First-principles data

AgHfPd₆ in P4/mmm
functional: vdW-DF2
density of states within about 0.4 eV of the Fermi level: 0.766 states/eV per atom

Co₃Mo₂Rh₃ in P6̄m2
functional: DFT-PBEsol
density of states within about 0.4 eV of the Fermi level: 0.836 states/eV per atom
spin polarisation near the Fermi level: -0.87 %
largest spin moment on one atom: 0.579 μB

InSn3 in I4/mmm
functional: r2SCAN+rVV10+SOC
remark: doubtful
density of states within about 0.4 eV of the Fermi level: 0.469 states/eV per atom

RhSi2 in Cmce, neutral Si vacancy (4-fold site), 48-atom cell
functional: DFT-r2SCAN
density of states within about 0.4 eV of the Fermi level: 0.323 states/eV per atom

Ca4RhAg3 in R-3m, neutral Ag vacancy (next to 3 Ag, 8 Ca and 3 Rh), 32-atom cell
functional: DFT-PBEsol
density of states within about 0.4 eV of the Fermi level: 0.510 states/eV per atom

AgMg₃Pt₁₂ in P4/mmm, neutral Mg antisite on the Pt site (Mg(Pt)) (site 3 of 5), 32-atom supercell
functional: DFT-r2SCAN
density of states within about 0.4 eV of the Fermi level: 0.699 states/eV per atom

C₅Ti₄W₄ in R3m
functional: SCAN+rVV10
density of states within about 0.4 eV of the Fermi level: 0.438 states/eV per atom

AlCu₄GaScTi in P4/mmm, substitutional Pb impurity at the Al site (Pb(Al)), site fraction 1/4
functional: DFT-r2SCAN
density of states within about 0.4 eV of the Fermi level: 0.301 states/eV per atom

AlFeIrNb in F4̄3m, neutral missing Nb atom (V(Nb)), 32-atom supercell
functional: DFT-r2SCAN
density of states within about 0.4 eV of the Fermi level: 0.479 states/eV per atom
spin polarisation near the Fermi level: 20.43 %
net spin moment of the cell: 11.53 μB
largest spin moment on one atom: 2.538 μB

Ba₂CuO₃ in Immm, substitutional Ti impurity at the Ba site (Ti(Ba)), site fraction 1/10
functional: DFT-r2SCAN
remark: doubtful: two programs disagree under PBEsol
density of states within about 0.4 eV of the Fermi level: 0.109 states/eV per atom
net spin moment of the cell: 1 μB
largest spin moment on one atom: 0.535 μB

Al₂Co in P4/mmm, neutral Al self-interstitial (Alᵢ), 24-atom supercell
functional: HSE12
density of states within about 0.4 eV of the Fermi level: 0.302 states/eV per atom

CaPt₄Si₂ in P4₂/mnm, neutral Si self-interstitial (Siᵢ), 28-atom supercell
functional: DFT-HSE06
density of states within about 0.4 eV of the Fermi level: 0.254 states/eV per atom

Nb₃Ti in P4/mmm, substitutional Zr impurity at the Ti site (Zr(Ti)), site fraction 1/8
functional: DFT-HSE06
density of states within about 0.4 eV of the Fermi level: 1.238 states/eV per atom

AlLa₂Pt in R3m
functional: AM05
density of states within about 0.4 eV of the Fermi level: 0.791 states/eV per atom

Bi₂FeSc₃Zr₃ in P6̄2m, neutral missing Sc atom (V(Sc)), 27-atom supercell
functional: optB88-vdW
density of states within about 0.4 eV of the Fermi level: 1.075 states/eV per atom

Ga₃La₂Pt₄Si in C222, substitutional Ge impurity at the Ga site (Ge(Ga)) (5-fold site), site fraction 1/9
functional: DFT-PBEsol
density of states within about 0.4 eV of the Fermi level: 0.538 states/eV per atom

AuCu₂La₂ in P4/mbm, neutral Cu self-interstitial (Cuᵢ), 30-atom supercell
functional: DFT-r2SCAN
density of states within about 0.4 eV of the Fermi level: 0.705 states/eV per atom

dinickel germanide in P6₃/mmc, substitutional Zr impurity at the Ni site (Zr(Ni)) (14-fold site), site fraction 1/24
functional: DFT (LDA)
density of states within about 0.4 eV of the Fermi level: 0.578 states/eV per atom

Cu₂PdSn in Pmn2₁
functional: DFT-PBEsol
density of states within about 0.4 eV of the Fermi level: 0.353 states/eV per atom

Ag₇In₆ in R3̄m
functional: BEEF-vdW
remark: doubtful
density of states within about 0.4 eV of the Fermi level: 0.356 states/eV per atom

beta-tantalum heminitride, substitutional Sb impurity at the Ta site (Sb(Ta)), site fraction 1/18
functional: rev-vdW-DF2
density of states within about 0.4 eV of the Fermi level: 0.396 states/eV per atom

AgAu₄Ga in P2/m
functional: GAM
density of states within about 0.4 eV of the Fermi level: 0.283 states/eV per atom

GaTi₂Zn in P4/mmm, neutral Ga antisite on the Ti site (Ga(Ti)), 32-atom supercell
functional: DFT-PBEsol
density of states within about 0.4 eV of the Fermi level: 0.807 states/eV per atom

Ni₇Pt₅ in C2/m
functional: HISS
density of states within about 0.4 eV of the Fermi level: 0.253 states/eV per atom
spin polarisation near the Fermi level: -10.71 %
largest spin moment on one atom: 1.267 μB